Simulation summary

formula  system  method  remark  decadic logarithm of the maximum rate coefficient in s⁻¹ at 300 °C in 100 Pa of N2
gas-phase reaction WO2F2 → WO2F + F  -  a collision-limit estimate on r²SCAN-D4//PBE0-D3(BJ) with Lindemann falloff  not checked against measurements  -36.8
gas-phase reaction CH2CHOH → CH2CHO + H  -  a collision-limit estimate on r²SCAN-D4//PBE0-D3(BJ) with Lindemann falloff  not checked against measurements  -14.5
gas-phase reaction SiCl3OCH(CH3)2 → SiCl3OCHCH3 + CH3  -  a collision-limit estimate on ωB97M(2)//PBE0-D3(BJ) with Lindemann falloff  not checked against measurements  -14.8
gas-phase reaction Al(CH3CH(CH2)CH3)2I → Al(CH3CH(CH2)CH3)(CH3CHCH2)I + CH3  -  a collision-limit estimate on r²SCAN-D4//PBE0-D3(BJ) with Lindemann falloff  not checked against measurements  -6.5
gas-phase reaction Al(CH3)I2 → Al(CH3)I + I  -  a collision-limit estimate on ωB97M(2)//PBE0-D3(BJ) with Lindemann falloff  not checked against measurements  -14.4
gas-phase reaction Zn(C2H5)I → ZnI + C2H5  -  a collision-limit estimate on ωB97M-V//PBE0-D3(BJ) with Lindemann falloff  not checked against measurements  -7.2
gas-phase reaction IrI3 → IrI2 + I  -  a collision-limit estimate on CCSD(T)//PBE0-D3(BJ) with Lindemann falloff  not checked against measurements; the program warned about an electronic state; a ground state's spin is unsure; spin-orbit coupling is treated only roughly  1.0
gas-phase reaction RuF5 → RuF4 + F  -  a collision-limit estimate on PBE0-D3(BJ) with Lindemann falloff  not checked against measurements  -6.1
gas-phase reaction Ru(PhEt)(chd) → Ru(PhEt) + chd  PhEt: ethylbenzene, chd: 1,3-cyclohexadiene  a collision-limit estimate on CCSD(T)//PBE0-D3(BJ) with Lindemann falloff  not checked against measurements; the products need a change of spin  -13.5
gas-phase reaction POF3 → PF2O + F  -  a collision-limit estimate on r²SCAN-D4//PBE0-D3(BJ) with Lindemann falloff  not checked against measurements  -35.4
gas-phase reaction CH3CCN(CH3)CH3 → CH3N(CH3)CCCH2 + H  -  a collision-limit estimate on CCSD(T)//PBE0-D3(BJ) with Lindemann falloff  not checked against measurements  -16.7
gas-phase reaction Ti(CH3)Cl3 → TiCl3 + CH3  -  a collision-limit estimate on CCSD(T)//PBE0-D3(BJ) with Lindemann falloff  not checked against measurements  -3.2
the gas-phase reaction CF4 → CF3 + F  -  a collision-limit estimate on CCSD(T)//PBE0-D3(BJ) with Lindemann falloff  not checked against measurements  -33.1
gas-phase reaction CH3N(CH3)CH2C(CH3)O → CH3N(CH2)CH3 + CH3CO  -  a collision-limit estimate on ωB97M-V//PBE0-D3(BJ) with Lindemann falloff  not checked against measurements  -7.9
gas-phase reaction Al(N(CH3)2)2(acac) → Al(N(CH3)2)(CH3N)(acac) + CH3  acac: acetylacetonate  a collision-limit estimate on r²SCAN-D4//PBE0-D3(BJ) with Lindemann falloff  not checked against measurements  -9.8
gas-phase reaction NbCp(CO)4 → Nb(CO)4 + Cp  -  a collision-limit estimate on ωB97M(2)//PBE0-D3(BJ) with Lindemann falloff  not checked against measurements  -23.3
gas-phase reaction HfBr3 → HfBr2 + Br  -  a collision-limit estimate on CCSD(T)//PBE0-D3(BJ) with Lindemann falloff  not checked against measurements  -24.5
gas-phase reaction WO2Cl → WO2 + Cl  -  a collision-limit estimate on ωB97M(2)//PBE0-D3(BJ) with Lindemann falloff  not checked against measurements  -29.0
gas-phase reaction Al(C2H5)2Br → Al(C2H5)Br + C2H5  -  a collision-limit estimate on ωB97M(2)//PBE0-D3(BJ) with Lindemann falloff  not checked against measurements  -9.3
gas-phase reaction WBr5 → WBr4 + Br  -  a collision-limit estimate on PBE0-D3(BJ) with Lindemann falloff  not checked against measurements; spin-orbit coupling is treated only roughly  -1.8
gas-phase reaction Ru(cymene)(chd) → Ru(cymene) + chd  chd: 1,3-cyclohexadiene, cymene: p-cymene  a collision-limit estimate on ωB97M-V//PBE0-D3(BJ) with Lindemann falloff  not checked against measurements; unsure, as CCSD(T) disagrees; the products need a change of spin  -9.9
the gas-phase reaction WOBr4 → WOBr3 + Br  -  a collision-limit estimate on ωB97M-V//PBE0-D3(BJ) with Lindemann falloff  not checked against measurements  -0.5
gas-phase reaction cyclo[C(CO)CHCHCHCH] → cyclo[CCHCHCHCH] + CO  -  a collision-limit estimate on r²SCAN-D4//PBE0-D3(BJ) with Lindemann falloff  not checked against measurements  -12.2
gas-phase reaction Al(C2H5)2F → Al(C2H5)2 + F  -  a collision-limit estimate on CCSD(T)//PBE0-D3(BJ) with Lindemann falloff  not checked against measurements  -44.2
gas-phase reaction CH3N(CH3)CHO → CH3N(CH2)CHO + H  -  a collision-limit estimate on CCSD(T)//PBE0-D3(BJ) with Lindemann falloff  not checked against measurements  -18.8
the gas-phase reaction Al(CH3CH(CH2)CH3)2(dmap) → Al(CH3NCH2CH(CH3)O)(CH3CH(CH2)CH3)2 + CH3  dmap: 1-dimethylamino-2-propoxide  a collision-limit estimate on r²SCAN-D4//PBE0-D3(BJ) with Lindemann falloff  not checked against measurements  -4.9
gas-phase reaction Al(CH3CH(CH3)O)(N(CH3)2)2 → Al(N(CH3)2)2 + CH3CH(CH3)O  -  a collision-limit estimate on r²SCAN-D4//PBE0-D3(BJ) with Lindemann falloff  not checked against measurements  -21.5
gas-phase reaction ScBr3 → ScBr2 + Br  -  a collision-limit estimate on r²SCAN-D4//PBE0-D3(BJ) with Lindemann falloff  not checked against measurements  -25.6
gas-phase reaction O3 → O2 + O  -  a collision-limit estimate on PBE0-D3(BJ) with Lindemann falloff  not checked against measurements  1.8
the gas-phase reaction Cu(P(CH3)3)Cp → CuCp + P(CH3)3  -  a collision-limit estimate on r²SCAN-D4//PBE0-D3(BJ) with Lindemann falloff  not checked against measurements  -4.5
gas-phase reaction WOI2 → WI2 + O  -  a collision-limit estimate on ωB97M-V//PBE0-D3(BJ) with Lindemann falloff  not checked against measurements  -50.6
gas-phase reaction Ir(acac)3 → Ir(acac)2 + acac  acac: acetylacetonate  a collision-limit estimate on ωB97M(2)//PBE0-D3(BJ) with Lindemann falloff  not checked against measurements  -7.9